First-principles data

Within PBE+U, EuY₃Pd₄Ge₄ in Pmmn is found to have an a of 4.443 Å, a cell length b of 14.13 Å and a cell parameter along the c axis of 7.721 Å.
Within PBE+U, Ba₂FeB₂O₆ in P2₁/c is found to have an a of 6.078 Å, a cell length b of 9.169 Å, a cell parameter along the c axis of 6.461 Å and a conventional unit cell angle β of 116.6 °.
MgSiSe₃ in Cm (under 1.5 GPa pressure) was studied in rVV10, where its a equals 14.28 Å, its cell length b equals 3.624 Å, its cell parameter along the c axis equals 9.331 Å, its mass density equals 3.986 g/cm3 and its average nearest-neighbor distance ⟨dNN⟩ equals 2.419 Å.
Within r2SCAN+D3(BJ), WMoS₃Se in Cm (under biaxial strain of +1.5% in the (100) plane) is found to have an a of 12.57 Å, a cell length b of 3.251 Å, a cell parameter along the c axis of 5.630 Å, a mass density of 6.636 g/cm3, an average nearest-neighbor distance ⟨dNN⟩ of 2.432 Å and a shortest bond length from W to its first coordination sphere of 2.407 Å.
Within GGA-PBE, Ni₄MnC₂P in I4/mcm is found to have an a of 5.107 Å and a cell parameter along the c axis of 11.83 Å.
In the lab, Mg2Si (Fm-3m) shows a = 6.338 Å (300 K) and a density of 1.94 g/cm³ (300 K). beta-Mg₂Si was studied in r²SCAN, where its a equals 6.328 Å, its mass density equals 2.010 g/cm3 and its average nearest-neighbor distance ⟨dNN⟩ equals 2.740 Å.
MgPbF₆ in P4/mmm (under 3 GPa pressure) was studied in r²SCAN, where its a equals 4.121 Å, its cell parameter along the c axis equals 7.984 Å, its mass density equals 4.231 g/cm3, its average nearest-neighbor distance ⟨dNN⟩ equals 2.025 Å, its shortest bond length from Pb to its first coordination sphere equals 2.009 Å and its largest Pb–ligand distance in the first coordination shell equals 2.061 Å.
As measured, GeO2 (phase not stated) at ambient pressure has a density of 4.28 g/cm³. β-quartz GeO2 in P6222 (at 6 GPa) was studied in GGA-PBE, where its a equals 5.242 Å and its mass density equals 3.677 g/cm3.